| Compound | Symmetry | Case | Functional | Energy of formation [eV per atom] |
|---|---|---|---|---|
| zinc scandium nitride (Zn3Sc2N4) | P-3m1 | - | r2SCAN meta-GGA | -0.97 |
| Li10Ni4GeO11 | P-1 | - | r²SCAN+U | -1.77 |
| intermetallic Cr2Ru3Al | P-3m1 | - | r2SCAN meta-GGA | -0.19 |
| intermetallic MnAu6Zn | C2/m | - | r2SCAN meta-GGA | -0.17 |
| Ba2Mn2P3H | Cmcm | - | r2SCAN meta-GGA | -0.89 |
| La4Tc3O14H4 | C2 | - | r²SCAN+rVV10 | -2.39 |
| intermetallic V2RuAg | P4/nmm | - | r2SCAN meta-GGA | -0.09 |
| ZrSnSiO6 | Cccm | - | r²SCAN+rVV10 | -2.91 |
| strontium copper oxide (Sr4CuO5) | P42/mmc | - | r2SCAN meta-GGA | -2.56 |
| NiTeO3 | R-3 | - | r²SCAN+rVV10 | -1.16 |
| cesium manganese sulfide (Cs2Mn3S4) | Ibam | - | HSE06 hybrid DFT | -1.32 |
| titanium manganese gold phosphide (TiMnAuP) | Pm | - | r²SCAN+rVV10 | -0.78 |
| silver aluminum titanium oxide (AgAlTi2O6) | C2/m | - | r2SCAN meta-GGA | -2.84 |
| Al2Ge3N4 | P21 | - | r2SCAN meta-GGA | -0.72 |
| titanium niobium telluride (Ti2Nb3Te4) | C2/m | NM calculation | r2SCAN meta-GGA | -0.62 |
| scandium vanadium tungsten oxide (ScVWO7) | P21/c | - | r²SCAN+rVV10 | -2.81 |
| iron scandium tantalum sulfide (FeSc2TaS6) | P31m | - | r²SCAN+rVV10 | -1.53 |
| Rh4FeCuLi2O9 | P-6m2 | - | r²SCAN+U | -1.28 |
| holmium gallium bromide (HoGaBr6) | P-1 | - | r²SCAN+rVV10 | -1.52 |
| In2TeS5 | P21/c | - | r²SCAN+rVV10 | -0.45 |
| CuPI5 | P1 | - | r²SCAN+rVV10 | -0.09 |
| intermetallic ScNi5 | P63mc | - | r2SCAN meta-GGA | -0.24 |
| palladium gallium oxide (PdGa2O3) | C2/m | - | r2SCAN meta-GGA | -1.66 |
| hafnium titanium oxide (HfTi2O5) | Cmc21 | - | r²SCAN+U | -3.39 |